Simulation summary

a-GaZnO (Ga:Zn = 5:1), Ga atom (bonded to 4 O; 3.26 Å from the defect) at interstitial H (charge -1; as H on metal; nearest metals Zn at 1.7 Å, Ga at 1.7 Å, Zn at 2.5 Å, Ga at 2.9 Å and Ga at 3.1 Å) by HSE06 on r²SCAN geometries (remark: such values missed their lab check; a learned potential made the glass; usually not the lowest form at this charge) => quadrupole coupling C_Q of ⁷¹Ga 14.5 MHz
amorphous InGaZnO4, one N2 molecule, at one cell's lowest site, centred 2.06 Å from the nearest atom of the undisturbed glass, closest contact N to Zn 2.29 Å, at rest by r²SCAN+rVV10 (remark: a learned potential made the glass; bonds of the glass change) => harmonic wavenumber of the guest with the glass held still (highest mode) 2390 cm-1, harmonic wavenumber of the guest with the glass held still (2nd highest mode) 350 cm-1, harmonic wavenumber of the guest with the glass held still (3rd highest mode) 290 cm-1, harmonic wavenumber of the guest with the glass held still (4th highest mode) 210 cm-1, harmonic wavenumber of the guest with the glass held still (5th highest mode) 160 cm-1, harmonic wavenumber of the guest with the glass held still (6th highest mode) 140 cm-1
reconstructed a-SiO₂ surface with OH, further modified with 4.1 HCl per nm², recoil ejection of SiCl2 from the surface, single trajectory, recoil energy 24.4 eV, whole SiCl₂ group kicked along the outward surface normal, 2 Si–O bonds to the surface, group's Si atom 2.29 Å below the topmost atom, 1.45 nm² cell, 0 K by r²SCAN molecular dynamics (remark: a learned potential made the glass) => gain in potential energy (at 76.45 fs) 16.04 eV, gain in potential energy (at 91.45 fs) 15.69 eV, gain in potential energy (at 107.95 fs) 15.39 eV
InAlP₂ (space group P-4m2) with 12.5% of the In atoms replaced by Cd (1.4×10²¹ cm⁻³), neutral dopants arranged periodically in an ordered alloy, fixed undoped r2SCAN cell, without spin-orbit interaction by DFT (r2SCAN) (remark: the same calculation in HSE06 missed its lab check) => optical effective mass along c (undoped host with as many holes in rigid bands) 0.723 m_e, optical effective mass perpendicular to c (undoped host with as many holes in rigid bands) 0.680 m_e
wurtzite AlN (space group P6₃mc, hexagonal), tantalum replacing aluminum (Ta_Al), charge -1, spin 3/2, about Cs symmetry, nucleus: Al with 4 N at 1.85 to 1.91 Å, 5.25 Å from the atom with the most spin by hybrid DFT (HSE06) (remark: sensitive to the k-mesh; the isotropic part lacks core polarization) => isotropic ²⁷Al hyperfine coupling a 15.2 MHz, axial ²⁷Al hyperfine coupling b (A∥ = a + 2b) 0.70 MHz
3C-SiC, boron-boron pair (B_C–B_C), 3C polytype, charge +1, spin 1/2, about Cs symmetry, nucleus: B with 4 Si at 1.94 to 2.14 Å, part of the defect and with the most spin, mean of 2 alike by hybrid DFT (HSE06) (remark: probably depends on the cell's size; in a test radical the isotropic part was over 25% off the all-electron value) => principal ¹¹B hyperfine value (smallest in size) -0.94 MHz, principal ¹¹B hyperfine value (middle in size) -3.33 MHz, principal ¹¹B hyperfine value (largest in size) 27.4 MHz, core-polarization part of the isotropic ¹¹B hyperfine coupling -11.4 MHz
ZrSiO₄ (space group I4₁/amd, tetragonal), titanium replacing silicon (Ti_Si) by hybrid DFT (HSE06) (remark: a charge may not be stable; the carriers may be the host's own; this method missed its lab check) => highest stable charge 2 e
SiH2(NHtBu)2 adsorbed on bare Pt(111), molecular adsorption, coverage 0.60 nm⁻² by r²SCAN+rVV10 (remark: at best metastable, as a reacted form is lower in r2SCAN+rVV10) => deformation energy of the surface 0.01 eV, deformation energy of the adsorbate 0.10 eV, interaction energy of the deformed adsorbate and surface -1.17 eV, nonlocal dispersion term of the adsorption energy -0.76 eV
GaN(10-10), with one OH on each top Ga and one H on each top N, after replacing 4.1 OH per nm² by Cl, 0.99 nm² cell by r²SCAN+rVV10 => number of broken back bonds in the cell 0
HfO2 (space group Pca21), Sc on Hf's site next to Zr on Hf's site, charge 0, spin 1/2, about C1 symmetry, nucleus: Zr with 7 O at 2.02 to 2.29 Å, part of the defect, 3.73 Å from the atom with the most spin by r²SCAN on HSE06 geometries (remark: the electron may be partly the host's own; the isotropic part lacks core polarization; in a test radical the isotropic part was over 25% off the all-electron value) => axial ⁹¹Zr hyperfine coupling b (A∥ = a + 2b) -0.11 MHz
amorphous oxide with a metal composition of In:Ga:Zn = 1:1:2, O atom (bonded to 2 Ga and 1 Zn; 2.76 Å from the defect) at an O vacancy holding one H (charge +1; as H on metal; the missing O was bonded to 2 Ga and 1 Zn; nearest metals Ga at 1.7 Å, Zn at 2.1 Å, Ga at 2.4 Å, Zn at 3.5 Å and Zn at 3.6 Å) by DFT (r2SCAN) (remark: such values missed their lab check; a learned potential made the glass) => quadrupole coupling C_Q of ¹⁷O 5.25 MHz, field-gradient asymmetry η 0.09
cubic GaP, zinc-hydrogen pair (Zn_Ga–Hᵢ), energetically preferred configuration in each charge state by hybrid DFT (HSE06) (remark: not checked against measurements) => change in formation energy at a hydrostatic volume change of -1.5% (charge 0) 79 meV, change in formation energy at a hydrostatic volume change of +1.5% (charge 0) -78 meV, change in formation energy at +2% biaxial strain in the (001) plane in the most favourable orientation (charge 0) -134 meV, change in formation energy at -1% strain under uniaxial stress along [110] in the most favourable orientation (charge 0) 20 meV, change in formation energy at +1% strain under uniaxial stress along [110] in the most favourable orientation (charge 0) -43 meV
SiMe3Cl adsorbed on Si(100)-(2×1), with one Br on each dimer atom, molecular adsorption, coverage 0.85 nm⁻² by RPBE-D3//r²SCAN+rVV10 (remark: not checked against measurements) => adsorption energy (negative if bound) -0.34 eV
reaction Ni(dmap)2* → Ni(CH3N(CH3)CHCH(CH3)O)(dmap)* + H* on Ni/Si-terminated NiSi(111) precovered with 3.9 I per nm², 1.54 nm² cell, dmap: 1-dimethylamino-2-propoxide by RPBE//rev-vdW-DF2 (remark: the barrier may be far too high, as the path may not begin at the reactant's lowest pose; the layer rearranges into a higher form than its reference, and a lower one may exist; any barrier to entering the layer is left out) => energy of the transition state relative to the gas-phase reactant 1.84 eV
Sr-doped monoclinic ZrO₂ (P21/c) with 3.12% of cation sites doped, charge-compensating O vacancies on 1.56% of O sites and uncompensated O vacancies on a further 3.12%, 0 GPa, Zr₃₁SrO₆₁ quasirandom supercell, single configuration by HSE06 on r²SCAN+rVV10 geometries (remark: not checked against measurements) => theoretical band gap (counting any defect levels) 1.40 eV
the reaction Si3H8* + Cl* → SiH3SiH2SiH2* + HCl* on Si-terminated PtSi(011) (axes b < a < c) precovered with 6.3 Cl per nm², 1.58 nm² cell by rev-vdW-DF2 => Si-H distance in the transition state (breaking bond) 2.20 Å, H-Cl distance in the transition state (forming bond) 1.71 Å, magnitude of the transition state's imaginary frequency (rigid slab) 637 cm-1, net Bader charge on the adsorbate in the transition state 0.14 e, zero-point correction to the forward barrier -0.08 eV
amorphous oxide with a metal composition of In:Ga:Zn = 1:3:2, Ga atom (bonded to 4 O; 2.80 Å from the defect) at an O vacancy holding two H (charge +2; as one H on metal and a hydroxyl; the missing O was bonded to 2 Ga and 2 Zn; nearest metals Zn at 1.5 Å, Ga at 1.9 Å, Zn at 2.2 Å, Ga at 2.3 Å and Ga at 3.3 Å) by DFT (r2SCAN) (remark: such values missed their lab check; a learned potential made the glass; the sign means little, as η is near 1) => quadrupole coupling C_Q of ⁷¹Ga 16.9 MHz, field-gradient asymmetry η 0.93
fluorinated (010)-oriented beta-phase Ga₂O₃, fluorine areal density 11.6×10¹⁴ cm⁻², ligand transfer F* + CH3COCl → Cl* + CH3COF, which hands Cl to a top Ga atom (originally bonded to 3 F and 2 O), surface area of 1.37 nm² per cell by r²SCAN+rVV10 (remark: this method missed its lab check on barriers; a lower path may exist; the barrier may be largely the molecule's release from another site; the saddle covers only part of the step; the surface is metastable, as it has a lower form) => activation barrier (from the adsorbed state) 0.29 eV, transition-state energy (relative to the separated reactants) -0.91 eV
a-GaZnO (Ga:Zn = 1:5), O atom (bonded to 4 Zn; 3.21 Å from the defect) at an O vacancy (charge 0; the missing O was bonded to 4 Zn; nearest metals Zn at 1.3 Å, Zn at 1.7 Å, Zn at 1.8 Å, Zn at 2.9 Å and Zn at 3.5 Å) by DFT (r2SCAN) (remark: such values missed their lab check; a learned potential made the glass) => quadrupole coupling C_Q of ¹⁷O 0.78 MHz, field-gradient asymmetry η 0.83
a-InGaO (In:Ga = 3:1), O atom (bonded to 4 In; 2.77 Å from the defect) at an O vacancy holding one H (charge +1; as H on metal; the missing O was bonded to 3 In and 1 Ga; nearest metals In at 2.0 Å, In at 2.1 Å, Ga at 2.1 Å, In at 2.7 Å and Ga at 3.7 Å) by DFT (r2SCAN) (remark: such values missed their lab check; a learned potential made the glass) => quadrupole coupling C_Q of ¹⁷O -2.74 MHz, field-gradient asymmetry η 0.37
a-GaZnO (Ga:Zn = 1:1), Ga atom (with a share of the trapped electrons; neighbours O at 1.89 and 1.96 Å; H at 1.64 Å; nearest metal Ga at 2.49 Å; 1.23 Å from the defect) at an O vacancy holding one H (charge -1; as H on metal; the missing O was bonded to 2 Ga and 1 Zn; nearest metals Ga at 1.2 Å, Ga at 1.8 Å, Zn at 2.1 Å, Ga at 3.4 Å and Ga at 3.7 Å) by LAK ΔSCF on r²SCAN geometries (remark: not checked against measurements; a learned potential made the glass; metals trap two of the electrons; without the cell's charged background, about 0.2 eV higher per unit of positive charge) => core-level Ga 2p binding-energy shift (relative to its element's mean in the defect-free film) -0.22 eV
anatase TiO2 (space group I41/amd), vanadium (V, which isn't a vacancy) on Ti's site, charge +2, spin 1/2, about C1 symmetry, nucleus: O with 1 V at 1.91 Å and 2 Ti at 1.99 to 2.01 Å, 2.64 Å from the atom with the most spin by r²SCAN on HSE06 geometries (remark: a lower, rearranged state exists; in a test radical the isotropic part was over 25% off the all-electron value) => isotropic ¹⁷O hyperfine coupling a -11.4 MHz, axial ¹⁷O hyperfine coupling b (A∥ = a + 2b) -8.37 MHz
NbC (space group Fm3̄m, cubic), bismuth replacing carbon (Bi_C), chemical potentials bounded by the elemental phases or spontaneous vacancy formation, competing compounds not considered by optB86b-vdW on r²SCAN geometries (remark: not checked against measurements) => solution energy (Nb-rich, Bi from bulk Bi) 8.63 eV, solution energy (C-rich, Bi from bulk Bi) 8.76 eV
reaction of TaH₂(CH₃O)₃ with H₂ to form TaH₃(CH₃O)₂ and CH₃OH in the gas phase by ωB97X-D3(BJ) => activation entropy at 298 K and 1 bar (from separated reactants, singlet path) -130.1 J/(mol K), zero-point contribution to the activation enthalpy (from separated reactants, singlet path) 13.4 kJ/mol
a-InZnO (In:Zn = 1:5), O atom (neighbours Zn at 1.95 Å (which has 4 O), Zn at 1.95 Å (4 O), Zn at 2.03 Å (5 O), Zn at 2.29 Å (4 O); 3.33 Å from the defect) at an O vacancy holding one H (charge +1; as H on metal; the missing O was bonded to 1 In and 3 Zn; nearest metals Zn at 2.1 Å, Zn at 2.2 Å, Zn at 2.4 Å, In at 2.4 Å and Zn at 3.1 Å) by r²SCAN ΔSCF (remark: not checked against measurements; a learned potential made the glass; without the cell's charged background, about 0.2 eV higher per unit of positive charge) => core-level O 1s binding-energy shift (relative to its element's mean in the defect-free film) 0.05 eV
Ge (space group Fd3̄m, cubic), interstitial Co at the perfect screw dislocation, Burgers vector 1/2⟨110⟩, line along ⟨110⟩, core structure: glide set, reconstructed with a double period, one defect per 16.1 Å of line by dielectric-dependent r²SCAN hybrid on r²SCAN geometries (remark: the same calculation in r2SCAN missed its lab check in Si; an electronic state is unsure) => binding energy to the dislocation (positive if they attract, Fermi level 48% of the way up the gap, charge 0 at the core and +1 in the bulk) 0.61 eV
sapphire (Al₂O₃), interstitial molybdenum atom (Moᵢ), M_tot = 2 μ_B at q = +2, M_tot = 1 μ_B at q = +1 by DD-r²SCAN (remark: such values missed their lab check) => emission width at 0 K (electron capture at charge +2) 0.76 eV, emission width at 0 K (hole capture at charge +1) 0.76 eV
a-GaZnO (Ga:Zn = 2:1), O atom (neighbours Ga at 1.82 Å (which has 4 O), Ga at 1.94 Å (4 O), Zn at 2.02 Å (5 O); 3.71 Å from the defect) at interstitial H (charge -1; as H on metal; nearest metals Zn at 1.6 Å, Ga at 1.8 Å, Ga at 2.9 Å, Zn at 3.1 Å and Zn at 3.2 Å) by HSE06 on r²SCAN geometries (remark: such values missed their lab check; a learned potential made the glass; usually not the lowest form at this charge) => quadrupole coupling C_Q of ¹⁷O 5.35 MHz, field-gradient asymmetry η 0.87
amorphous oxide with a metal composition of In:Ga:Zn = 2:1:3, Zn atom (bonded to 4 O at 1.94 to 2.00 Å), quenched structure 7, no defects by LAK on r²SCAN geometries (remark: such values missed their lab check; a learned potential made the glass) => quadrupole coupling C_Q of ⁶⁷Zn -12.2 MHz
SiO2 on Si(110), Si atom (bonded to 3 O at 1.62 to 1.65 Å and 1 Si at 2.43 Å; 1.4 Å from the defect's centre; 4.4 Å into the amorphous SiO2 from the interface) at an O vacancy (charge 0; 3.4 Å into the amorphous SiO2 from the interface) in a stack by r²SCAN ΔSCF on HSE06 geometries (remark: atoms' shifts narrowly missed their lab check; one small model of the interface; the frozen core made Si's shifts 12% too large in test molecules) => core-level Si 2p binding-energy shift (relative to the same atom without the defect) -0.68 eV
the aqueous cleavage of the Ge-Ge bond of Ge(OH)F2-GeH3 (a cluster model of germanium) by F⁻, 3 further explicit waters, etchant at 1 mol/L, associative path by ωB97M-V/SMD//B3LYP-D4 (remark: this method missed its lab check) => electronic energy of the reactant complex relative to the separated reactants -45.9 kJ/mol, electronic energy of the first transition state relative to the separated reactants (Ge-F forms and Ge-O forms) 17.1 kJ/mol, electronic energy of the first intermediate relative to the separated reactants (adduct) -45.3 kJ/mol, electronic energy of the second transition state relative to the separated reactants (Ge-Ge breaks) 65.8 kJ/mol, electronic energy of the second intermediate relative to the separated reactants (with the bond broken and a new group on the center) 49.1 kJ/mol, electronic energy of the third transition state relative to the separated reactants (2 H transfers) 62.0 kJ/mol
initially bare wurtzite ZnO(101̄0) with 1.5 O/nm² each replaced by 2 Br, surface area of 1.34 nm² per cell by RPBE//r²SCAN+rVV10 (remark: a rebuilt layer, which a real surface needn't reach) => shift of the vacuum level from the unmodified surface (against the potential deep in the slab) 0.08 eV